compound, space group, case, functional, remark, result
short-circuited TiN(111)/Hf0.5Zr0.5O2(001)/TiN(111) capacitor with a polar Pca2_1 film and Ti-terminated electrodes, -, "8 cation planes thick, ordered alloy, rock-salt TiN strained to fit the film, abrupt single-domain model, polarization counted from cubic fluorite, with 1 O removed for each outermost cation at its top interface, at the bottom electrode", TASK on r²SCAN+rVV10 geometries, "the same calculation in r2SCAN+rVV10 missed its lab check; a band edge is near the Fermi level in r2SCAN+rVV10, so carriers may spill into the film; electrons in the film probably pin an interface's barrier; includes any change in the interface's bonding", Φn(P away from electrode) − Φn(P toward electrode) 0.49 eV
baddeleyite (ZrO2), -, "niobium-carbon pair (Nb_Zr–C_O), ground-state structure at each charge state q", HSE, not checked against measurements, "lowest principal value of the force dipole tensor at defect charge q = +3, Fermi level at the top of the valence band (positive when it dilates the crystal) -2.6 eV; elastic dipole tensor, middle principal component, q = +3, EF at VBM, positive if the defect expands the lattice 1.9 eV; largest principal value of the elastic dipole tensor in charge state +3 with the Fermi level at the VBM (positive for lattice expansion) 9.7 eV"
wurtzite AlN, P63mc, "Pd on Al's site, charge 0, spin 3/2, about C3v symmetry, nucleus: Al with 4 N at 1.86 to 1.90 Å, 3.14 Å from the atom with the most spin, mean of 6 alike", PBEsol on HSE06 geometries, -, quadrupole coupling constant CQ(²⁷Al) -2.22 MHz; net unpaired spin inside the atomic Voronoi polyhedron 0.014 electrons
bare Ru(0001), -, "band of the umbrella of CH3 bonded to three Ru (one mode per cell) at the reacting site after the step NMe2* → NMe* + CH3* (earlier: NMe2 is adsorbed alone), 1.0 nm² cell", rev-vdW-DF2, not checked against measurements; the product may have lower forms, out-of-plane IR intensity per cell 15 km/mol